Simulation summary

With Boltzmann equation in r2SCAN, we obtain for wolframite-type ScTaO₄ (temperature: 300) a mean lattice thermal conductivity in r2SCAN at 300 K of 9.45 W/(m K), a lattice thermal conductivity in its worst direction at 300 K by the Boltzmann equation in r2SCAN of 6.75 W/(m K), a ratio of the best direction's lattice thermal conductivity to the worst's at 300 K by the Boltzmann equation in r2SCAN of 1.76, a mean width of the phonons, as a share of their frequency, at 300 K by the Boltzmann equation in r2SCAN of 1.58 % and a share of the lattice thermal conductivity that is tunnelling between modes at 300 K by the Boltzmann equation in r2SCAN of 4.09 %.